Computed values

Within HSE06+D3, DyBrF$_{2}$ (R$\bar{3}$m, no. 166) (remark: 4f levels left out) is found to have a calculated minimum direct band gap of 6.34 eV and a calculated E$_{g}$ (with SOC) of 6.09 eV.